According to ωB97M-V//r2SCAN+rVV10, AlCl3 on the α-cristobalite SiO2(101) facet with 4.9 Cl atoms per nm² (molecular adsorption, coverage 0.61 nm⁻²) (remark: not checked against measurements; counts from the monomer, though the vapour can be largely dimers) has an adsorption energy (negative if bound) of -0.64 eV.
At the r2SCAN+rVV10 level, SiMe3Cl adsorbed on fluorinated monoclinic HfO2(001), with 7.6 bridging F per nm² (molecular adsorption, coverage 0.95 nm⁻²) (remark: not checked against measurements; one of several forms of this termination; the surface is metastable, as it has a lower form; at best metastable, as a reacted form is lower in r2SCAN+rVV10) shows an adsorption energy (negative if bound) of -0.83 eV.
According to ωB97M-V//r2SCAN+rVV10, SiF2 on a Si(100)-(2×1) slab whose dimers each hold one OH and one H, with all OH on the same side of the row (molecular adsorption, coverage 0.85 nm⁻²) (remark: not checked against measurements; at best metastable, as a reacted form is lower in r2SCAN+rVV10) has an adsorption energy (negative if bound) of -0.96 eV.
At the rev-vdW-DF2//r2SCAN+rVV10 level, GaEt3 adsorbed on amorphous Al2O3 with 7.2 OH per nm² (molecular adsorption, coverage 0.90 nm⁻²) (remark: not checked against measurements; one small patch, and a learned potential made the glass; the surface is metastable, as it has a lower form) shows an adsorption energy (negative if bound) of -1.22 eV.